Computed values

## 8H-Ba$_{2}$CrTaO$_{6}$
r2SCAN results
largest atomic moment: 2.29 μB
magnetisation: 0.00 T
lead of parallel spins over the best other order: -77 meV per magnetic atom

## triclinic C$_{5}$H$_{7}$ON$_{3}$S·3H$_{2}$O (P$\bar{1}$)
HSE06 results
calculated least direct gap: 4.40 eV

## rhombohedral Mg$_{3}$IrO$_{6}$(01$\bar{1}$5) surface (R3)
r2SCAN results
remark: may be polar
surface energy: 1.53 J/m²

## Sc12Co5Al (Immm)
r2SCAN results
calculated band gap: 0.00 eV

## cubic BaIrAs(100) surface (P2$_{1}$3)
r2SCAN+rVV10 results
surface energy: 1.22 J/m²

## Mn9Co8ZnAl18 (C2/m)
r2SCAN results
density: 5.55 g/cm³
energy above competing phases: 36 meV/atom
cohesive energy: 4.07 eV/atom
states at Fermi level: 0.38 per eV per atom

## monoclinic sodium yttrium oxide (C2/c)
HSE06 results
calculated band gap: 5.96 eV

## LiTbSe2 (R-3m)
r2SCAN results
density: 5.76 g/cm³
energy above competing phases: -50 meV/atom